First-principles data

F on O's site next to Sr on Hf's site in monoclinic HfO2 in P21/c (charge 0, spin 1/2, on the O site with 3 Hf at a mean 2.08 Å, about C1 symmetry, nucleus: Sr with 1 F at 2.30 Å and 6 O at 2.31 to 2.47 Å, part of the defect, 2.37 Å from the atom with the most spin) was studied in PBEsol on HSE06 geometries (remark: this charge is never the stable one; the sign means little, as η is near 1), where its electric quadrupole coupling constant of strontium-87 equals -66.3 MHz.
Sr on Hf's site next to a vacancy of O in HfZrO4 in Pc (polar orthorhombic phase, Hf and Zr in alternate (001) planes, charge +1, spin 1/2, on the O site with 2 Hf and 1 Zr at a mean 2.11 Å, about C1 symmetry, nucleus: Sr with 7 O at 2.30 to 2.72 Å, part of the defect, 2.65 Å from the atom with the most spin) was studied in DFT-HSE06 (remark: this charge is never the stable one), where its electric quadrupole coupling constant of strontium-87 equals -120 MHz, its asymmetry parameter η equals 0.52, its atomic spin population (Voronoi partitioning) equals 0.007 electrons, its p contribution to the site's PAW-sphere spin magnetisation equals 0.003 electrons, its N_d↑ − N_d↓ in the atom's PAW sphere equals 0.004 electrons and its atomic f spin population ρ_f (PAW sphere) equals 0.001 electrons.
A rhenium-on-titanium substitution (Re_Ti) in antiferrodistortive SrTiO3 (charge +2, spin 1/2, about C1 symmetry, nucleus: Sr with 12 O at 2.64 to 2.94 Å, 3.43 Å from the atom with the most spin) was studied in DFT-HSE06 (remark: some of the distortion may be the host's own), where its electric quadrupole coupling constant of strontium-87 equals 9.08 MHz, its asymmetry parameter η equals 0.75, its atomic spin population (Voronoi partitioning) equals 0.001 electrons and its N_d↑ − N_d↓ in the atom's PAW sphere equals 0.001 electrons.